compound; symmetry; system; functional; remark; result
Zr4MoIn3; P4/mmm; neutral Mo interstitial, 32-atom cell, from the pure elements; DFT (PBEsol); -; energy of formation 3.0 eV
(010)-oriented WMoIrAg surface; Pmm2; 20.2 Å film; DFT (PBEsol); -; γ_surf 2.3 J m⁻²
Sc2MnTiO6; R3; Ag substituting for Mn, 1 in 4; MS1; -; "cell spin magnetic moment 14 μB; maximum local spin moment 4.228 μB"
BiAsSe; Pnma; -; HSE06 hybrid DFT; -; electronic density of states near the Fermi level (within about 0.4 eV) 0.043 states/eV per atom
La2AlSi; -; (110)-oriented film, about 10 Å thick (on the ordered crystal's own axes), with Ce for the outermost La; DFT (PBEsol); -; workfunction 2.9 eV
Pt8GaCu7; C2/m; middle pair; r2SCAN meta-GGA; -; shortest Ga–Ga distance 4.473 Å
CaPtGa2; -; (010)-oriented film, about 10 Å thick; optB88-vdW; -; workfunction 3.1 eV
Al2MoW4; R-3m; -; HSEsol; -; computed energy gap 0.0 eV
RuPtNiAl3; P4mm; (110) surface, 4.3 Å film; PET-OMat-S (machine-learned potential); -; γ_surf 1.6 J m⁻²
(0001)-oriented Pd3AuSb8 surface; R-3; 11.3 Å film; PBEsol+DMFT; -; "maximum dynamically screened moment of a d shell in the paramagnetic state 0.026 μB; largest instantaneous d-electron local moment 0.751 μB; ratio of the quasiparticle effective mass to the band mass 1.009"
K2PbO3 (potassium metaplumbate); Cmc21; N(O) (next to 2 Pb), 1 in 18; DFT (PBEsol); -; "cell spin magnetic moment 1 μB; maximum local spin moment 0.779 μB"
V5S4; I4/m; C(S), 1 in 12; HISS; -; electronic density of states near the Fermi level (within about 0.4 eV) 0.328 states/eV per atom
Sb7As; Fmm2; -; DFT-LDA; doubtful: it includes the strain energy of another functional's geometry; mixing energy relative to Sb and As in the Imma structure 10.91 meV per atom
(11-20)-oriented IrPd5 surface; P-6m2; 8.2 Å film; r2SCAN meta-GGA; -; "mean distance to the closest neighbouring atom 2.633 Å; slab thickness d between the centres of the outermost atoms 6.855 Å; smallest interatomic separation 2.493 Å"
ScCo6Ge6; P6/mmm; (10-11) surface, 11.3 Å film; DFT-LDA; doubtful: it includes the strain energy of another functional's geometry; γ_surf 2.0 J m⁻²
Ba2Sc2O5; Pbam; P(O) (site 2 of 3), 1 in 20; r2SCAN+D3(BJ)-ATM; -; "computed max. energy gap near E_F 1.300 eV; computed energy gap between occupied and unoccupied states 1.300 eV"
RuTlOCl4; -; neutral Ru vacancy in a sheet, 28-atom cell, from the pure elements; SevenNet-l3i5 (machine-learned potential); -; energy of formation 5.1 eV
Sc4RuCo3; P4/mmm; -; DFT (PBEsol); doubtful; electronic density of states near the Fermi level (within about 0.4 eV) 0.611 states/eV per atom
(100)-oriented In2AlNP2 surface; Imm2; 9.4 Å film; DFT-LDA; doubtful: it includes the strain energy of another functional's geometry; γ_surf 0.7 J m⁻²
SnGeSi2O8; P2; Bi(Sn), 1 in 4; DD-RSH-CAM; doubtful; computed max. energy gap near E_F 2.561 eV
TiRhAs; F-43m; -; DFT (PBEsol); -; "wavenumber of the lowest-lying optical phonon at the Brillouin zone centre (negative if imaginary) 220.8 1/cm; relative permittivity ε_r (electronic contribution, averaged over directions) 18.57; direction-averaged n(0) 4.309; linear birefringence (e-ray index minus o-ray index) 0.000"
Pb3Sn2HgTe6; Pm; Al(Pb) (site 2 of 3), 1 in 6; r2SCAN+rVV10; -; electronic density of states near the Fermi level (within about 0.4 eV) 0.233 states/eV per atom
GeC2Sn3Si2; P1; -; r2SCAN meta-GGA; -; formation energy from the elements 0.4 eV per atom
Mn2Ni5Si; Pbam; neutral Ni-on-Mn antisite, 32-atom cell; TM; -; "electronic density of states near the Fermi level (within about 0.4 eV) 0.641 states/eV per atom; spin polarization ratio near the Fermi energy 2.05 %; cell spin magnetic moment 33 μB; maximum local spin moment 3.394 μB"
Pd4Cu3Ga2; -; (10-10) film, about 7 Å thick (on the ordered crystal's own axes), with Mn for the outermost Cu; r2SCAN meta-GGA; -; magnetic moment per atom 0.5 μB per atom
(110)-oriented KHgTlTe surface; F-43m; 11.3 Å film; LAK; doubtful: the cells may differ in a second way, such as a distortion that only some of them made, so their differences needn't come from the stated change; ionisation energy 4.0 eV
Cu4CrSe4; I-42m; Cu(Se)^×, 36-atom cell; DFT (PBEsol); -; "electronic density of states near the Fermi level (within about 0.4 eV) 0.448 states/eV per atom; spin polarization ratio near the Fermi energy 88.29 %; cell spin magnetic moment 9 μB; maximum local spin moment 2.788 μB"
MgCd3Hg2Te6; P3m1; In(Cd) (site 1 of 3), 1 in 9; DFT-LDA; doubtful: it includes the strain energy of another functional's geometry; substitutional energy 0.6 eV
ordered Hf0.5Ti0.5Te; P-62m; -; PET-OMat-S (machine-learned potential); -; "transverse sound velocity v_t of the polycrystalline aggregate 2.641 km/s; Θ_D (elastic) 308.0 K"
MoRu3Ni4; Cm; V(Ru)^× (next to 3 Mo, 3 Ni and 6 Ru), 24-atom cell; r2SCAN meta-GGA; -; "average outward breathing displacement of the defect's nearest neighbours -0.041 Å; max. displacement of host atoms 0.174 Å"
Ca9In3O2; P-3m1; Ge(In) (site 2 of 2), 1 in 6; PET-MAD-S 1.6 (machine-learned potential); -; substitutional energy -0.3 eV
Cd3S2Se; Fdd2; Te substituting for Se, 1 in 4; r2SCAN meta-GGA; -; "unit cell dimension a 8.480 Å; b-axis length 25.45 Å; lattice constant c 11.98 Å; mean dopant-site bond length (CN = 4) 2.793 Å; lattice volume change on a per-atom basis 1.701 %"